{"formula": "Zn₂PbGeO₆", "sg": "R3", "xc": "DFT-PBE", "computed electronic band gap [eV]": 0.3}
{"formula": "PbSi₃C₃Sn", "sg": "P3m1", "xc": "DFT-PBEsol", "formation energy per atom [eV per atom]": 0.4}
{"formula": "Y₂GaSn₂As", "sg": "Amm2", "case": "-1.6% uniaxial deformation along [100]", "xc": "DFT-PBE", "longest Y bond length in the first coordination shell [angstrom]": 3.443, "avg. transverse strain εT [%]": 0.454}
{"formula": "BaFe₂PbO₆", "sg": "P4/mmm", "case": "biaxially strained by -2.4% in the (001) plane, cell otherwise fixed", "xc": "RPBE", "net magnetization [μB/atom]": 0.7}